β-Ga2O3 (C2/m) with Se on 4.17% of the Ga sites (1.6×10²¹ cm⁻³), periodic array of neutral dopants, site beside 4 O, at the undoped r2SCAN lattice, site symmetry m, no spin-orbit coupling by HSE06 on r²SCAN geometries (remark: not checked against measurements; another form is close in energy, and other methods may prefer it) => theoretical second-lowest majority-spin impurity band in the forbidden gap, mean energy relative to the valence band edge 1.90 eV, theoretical second-lowest majority-spin gap impurity band minimum relative to the VBM 1.86 eV, theoretical upper edge of the second-lowest majority-spin in-gap impurity band relative to the VBM 1.93 eV, fractional occupancy of the second-lowest impurity band in the band gap, majority spin 100 %, Se weight of the second-lowest majority-spin in-gap impurity band 47 %, proportion of the second-lowest in-gap impurity band localised on the neighbours of Se (majority spin) 38 %
alpha-MoTe2, Ta interstitial by r²SCAN+rVV10 with HSE06 band edges (remark: a lower state may be missing) => maximum stable charge state, q_max 1 e, minimum stable charge state -1 e
interstitial H in the Ru(10-11) subsurface, 1.5 H/nm², most stable site at depth ≤ 2.15 Å by r²SCAN+rVV10 on rescaled rev-vdW-DF2 geometries (remark: the same calculation in rev-vdW-DF2 missed its lab check on pure metals) => ΔE_abs for ½ H2(g) → H(abs) (exothermic negative) 0.40 eV, relative energy vs. surface H 1.12 eV
perovskite BaTiO3 with 1 Bi for Ba and 1 Na for Ba in 8 formula units, lowest arrangement found, stress-free, space group P4mm, pseudocubic axes a ≤ b ≤ c, single domain at 0 K and fixed strain by DFT (LDA) (remark: the same calculation in r2SCAN+rVV10 missed its lab check; functionals give different space groups; the cell is polar, so this may be a frozen ferroelectric's response) => effective dielectric constant along the b axis over a ±1 MV/cm field range 149, b-axis polarization induced by an electric field of 1 MV/cm 13.13 μC cm⁻², stored energy density U under an electric field of 1 MV/cm along b 4.82 J/cm³